orthorhombic Na$_2$CaAl$_2$SiO$_4$(PO$_4$)$_2$ (Ibca, orthorhombic) by DFT-r2SCAN => density 3.51 g/cc, energy above the lowest-energy combination of other phases 40 meV atom⁻¹, energy of cohesion 5.72 eV atom⁻¹
monoclinic Mg$_8$ZnMo$_{15}$O$_{32}$ (Cm, monoclinic) by r2SCAN+U => density 5.46 g/cc, energy above the lowest-energy combination of other phases 15 meV atom⁻¹
triclinic RbY$_3$In$_2$Se$_6$ (P-1, triclinic) by DD-r2SCANH with spin-orbit coupling => calculated band-gap energy 2.05 eV
orthorhombic Zn$_5$O$_4$F$_2$ (Pnnm, orthorhombic) by DFT-r2SCAN => clamped-ion permittivity ε$_∞$ computed with the r2SCAN functional 3.74
hexagonal Sc$_5$Pt$_9$Si$_7$ (11-21) surface (P-6, hexagonal) by DFT-r2SCAN => specific surface energy 1.77 J m⁻²
tetragonal Ba$_4$Zr$_4$O$_{11}$ (P4/mmm, tetragonal) by DFT-r2SCAN => shear modulus μ 86 GPa, Young's modulus E 216 GPa
tetragonal LiBaGa$_2$AlN$_4$ (P4$_2$/m, tetragonal) by r2SCAN+U, at the ground state's structure => estimated energy of the trivalent cerium 5d state below the bottom of the conduction band 0.80 eV
triclinic Sc$_7$In$_3$S$_{12}$ (P-1, triclinic) by r2SCAN+rVV10 => shear modulus μ 30 GPa, Young's modulus E 74 GPa